compound, symmetry, case, method, remark, result
the gas-phase reaction Al(N(CH3)2)2(dmap) → Al(CH3N(CH3)CH2CH(CH2)O)(N(CH3)2) + HN(CH3)2, -, dmap: 1-dimethylamino-2-propoxide, ωB97M-V//PBE0-D3(BJ), not checked against measurements, reaction enthalpy at 298 K 205.0 kJ/mol
α-alumina, R-3c, "vacancy–hydrogen defect pair (v(Al)–H(i)), charge 0, spin 1, about C1 symmetry, nucleus: O with 3 Al at 1.87 to 1.99 Å, with the most spin", HSE, the ground state is unsure, net p spin on the atom (in its PAW sphere) 0.654 electrons
charge-compensated Dy-doped tetragonal ZrO2 (P42/nmc) with Dy on 12.5% of cation sites and vacancies on 3.12% of O sites, -, "no applied stress, one SQS realization with cell contents Zr28Dy4O62", HSE, "not checked against measurements; the tetragonal cell is distorted, and is tetragonal only on average", mean optical permittivity 4.60
saddle point for the gas-phase TaF5 + SiH(CH3)3 → TaHF4 + SiF(CH3)3 ligand-exchange reaction, -, singlet reaction channel, ωB97X-D3(BJ), -, Si-F distance (forming bond) 1.97 Å; Si-F Mayer bond order (forming bond) 0.43
"Hf_Co in CoSi(100) (Co/Si-terminated, site depth 0.9 Å)", -, -, rev-vdW-DF2, this method missed its lab check on pure metals, "segregation energy (from the like site 4.3 Å deep, negative if this site is favored) -2.63 eV"
phosphorus–lutetium neutral-atom pair in isolation, -, "pair energy minus the sum of the isolated-atom energies, lowest state found", scalar-relativistic PBE0, not checked against measurements, interaction energy (2 Å apart) -1.865 eV; interaction energy (2.2 Å apart) -2.837 eV
rutile-phase TiO2, -, "(101)-oriented film strained by 25% of its lattice mismatch with RhO2, P21/c phase", r2SCAN+rVV10, not checked against measurements, share of O in the valence band edge 0.97; share of Ti in the conduction band edge 0.96
a 5-layer stack of BN in Ab Bc Cb Bc Ab stacking, -, "sites lettered from the bottom, anions in capitals", rev-vdW-DF2 with spin-orbit coupling, not checked against measurements, conduction band minimum relative to the vacuum above (at M) -1.970 eV; share of the conduction band minimum on layer 1 from the bottom 6 %; share of the conduction band minimum on layer 2 from the bottom 23 %; share of the conduction band minimum on layer 3 from the bottom 42 %; share of the conduction band minimum on layer 4 from the bottom 23 %; share of the conduction band minimum on layer 5 from the bottom 6 %
amorphous phase of In-Ga-Zn-O with 1:3:6 cation stoichiometry, -, "O atom (neighbours Zn at 1.88 Å (which has 4 O), Zn at 1.94 Å (3 O), In at 2.11 Å (5 O), Zn at 2.41 Å (5 O); 3.21 Å from the defect) at an O vacancy (charge 0; the missing O was bonded to 1 Ga and 3 Zn; nearest metals Zn at 1.5 Å, Zn at 1.6 Å, Zn at 1.9 Å, Ga at 2.6 Å and Zn at 3.1 Å)", r²SCAN, such values missed their lab check; a learned potential made the glass; includes a lasting rearrangement of the glass, quadrupole coupling C_Q of ¹⁷O 4.21 MHz; field-gradient asymmetry η 0.48
conversion of adsorbed H2O2 and adsorbed chlorine into adsorbed OOH and adsorbed HCl on Rh(111), -, -, harmonic transition-state theory on r2SCAN+rVV10//rev-vdW-DF2, "the same calculation in rev-vdW-DF2 missed its lab check on barriers; only an estimate, as no saddle converged; the slab's lower magnetic state isn't used", "log10 of the forward rate constant in s⁻¹ (200 °C, per site at unit coverages) 1.0; log10 of the forward rate constant in s⁻¹ (300 °C, per site at unit coverages) 3.3; log10 of the forward rate constant in s⁻¹ (400 °C, per site at unit coverages) 4.9"
"slab model of the monoclinic Hf0.5Zr0.5O2 (110) surface (P21/c, free-standing, 8 cation layers)", -, "layered order with Hf and Zr each on every other plane, no surface passivation", r2SCAN+rVV10, not checked against measurements, spacing between cation layers 7 and 8 (counted from the face with the higher vacuum level) 1.268 Å
V_O–S complex near the a-HfO2/a-InGaZn4O7 interface, -, "z = 0.6 Å into amorphous InGaZn4O7, with z = 0 at interface 1", r²SCAN, one site in one model; a metastable level in HSE06; the glass itself may hold the carrier; the same calculation in HSE06 missed its lab check, transition level above valence band of amorphous InGaZn4O7 (+1/0) 0.22 eV
oxygen vacancy in amorphous In–Ga–Zn–O (In:Ga:Zn = 3:2:1), -, "EF at the CBM, referenced to ½O2", DD-PBE0, a learned potential made the glass; not checked against measurements, standard deviation over samples of the lowest formation energy plus long-range migration barrier (charge +2) 0.20 eV
hexagonal gallium nitride, -, "phosphorus–fluorine defect pair (P(N)–F(i)), charge 0, spin 1/2, about Cs symmetry, nucleus: F with 1 P at 2.07 Å, 3 Ga at 2.08 to 2.11 Å and 2 N at 2.36 Å, part of the defect, 2.07 Å from the atom with the most spin", PBEsol on HSE06 geometries, this charge is never the stable one; in a test radical the isotropic part was over 25% off the all-electron value, isotropic ¹⁹F hyperfine coupling a 417 MHz; axial ¹⁹F hyperfine coupling b (A∥ = a + 2b) 239 MHz
gas-phase reaction e + InCl2(NH2) → NH2⁺ + InCl2 + 2e, -, -, r2SCAN-D4//ωB97X-D3(BJ), not checked against measurements, thermochemical threshold energy at 0 K 13.77 eV
Ti-terminated rock-salt TiN(111) barrier layer of 7 atomic planes between bcc Mo(110) leads, -, "stacking listed from the bottom, 10:9:10 coincidence supercell, up to 0.9% strain, close-packed rows aligned", r2SCAN + Landauer transport, this method missed its lab check on sharp joins of pure metals; an idealized interface, specific resistance 2.33 fΩ m²; mean electron reflection probability 72.7 %; Landauer conductance per area 0.3121 ×10¹⁵ S/m²
polar orthorhombic (Pca21) Hf0.5Zr0.5O2 with Y on 6.25% of the cation sites and compensating vacancies on 1.56% of the O sites, -, "clamped to the polar phase's (111) plane at -3% biaxial strain, in its own lowest orientation, one quasi-random Hf15Zr15Y2O63 cell", HSE06 on r2SCAN+rVV10 geometries, not checked against measurements, calculated band gap (counting any defect levels) 4.88 eV
Ni9LaSi2, I4_1/amd, r2SCAN lattice parameters and atomic positions, GGA-PBEsol, -, ballistic conductance per area (across the (001) plane) 0.529 ×10¹⁵ S/m²; ballistic conductance per area (across the (100) plane) 0.290 ×10¹⁵ S/m²; ballistic conductance per area (across the (110) plane) 0.309 ×10¹⁵ S/m²; ballistic conductance per area (across the (101) plane) 0.478 ×10¹⁵ S/m²; ballistic conductance per area (across the (111) plane) 0.449 ×10¹⁵ S/m²
InZrPt2, Fm-3m, r2SCAN lattice parameters and atomic positions, HSE, the lattice has imaginary phonons at 295 K in one or more functionals, mean Fermi velocity 7.69 ×10⁵ m/s
gas-phase dissociative ionization e⁻ + Hf(NEtMe)3 → Hf(NEtMe)2⁺ (rearranged) + NEtMe + 2 e⁻, -, -, B2GP-PLYP-D3(BJ)//ωB97X-D3(BJ), not checked against measurements, thermochemical threshold energy at 0 K 9.13 eV
gas-phase WF2Cl3 fragmenting into WFCl3 and atomic fluorine, -, -, PBE0-D3(BJ)//ωB97X-D3(BJ), not checked against measurements, bond dissociation energy at 0 K 4.50 eV
Sn3Zr5S, P6_3/mcm, r2SCAN lattice parameters and atomic positions, r2SCAN+SOC + Boltzmann transport with a constant mean free path, the same calculation in r2SCAN missed its lab check; a component's sign depends on the scattering that is assumed; so anisotropic that a polycrystal's value can lie far from the mean, ordinary weak-field Hall coefficient at 295 K (negative if electron-like) (field along a) 0.562 ×10⁻¹⁰ m³/C; ordinary weak-field Hall coefficient at 295 K (negative if electron-like) (field along c) 4.00 ×10⁻¹⁰ m³/C; ordinary weak-field Hall coefficient at 295 K (negative if electron-like) (averaged over directions) 1.71 ×10⁻¹⁰ m³/C
bare Ru(0001), -, "reaction Ta(NMe2)5 → Ta(NMe2)4* + NMe2* (Ta(NMe2)5 = pentakis(dimethylamido)tantalum) at a full inhibitor layer of acetylacetone (enol) (bound by Hacac → C5H7O2* + ½ H2; 2.5 per nm²), 1.57 nm² cell", r2SCAN+rVV10, "not checked against measurements; from a constrained structure, not a true saddle; the inhibitors move aside, over an unknown barrier", "transition-state energy (relative to the separated reactants) 1.78 eV; activation barrier (from the adsorbed state) 2.85 eV; shift of the transition-state energy by the inhibitor (inhibited less uninhibited surface, each at its best site) 4.10 eV"
gaseous In(AsH3), -, name: (arsine)indium, ωB97M-V//ωB97X-D3(BJ), -, change in the cation's energy on relaxing from the neutral's geometry -0.11 eV; change in the anion's energy on relaxing from the neutral's geometry -0.08 eV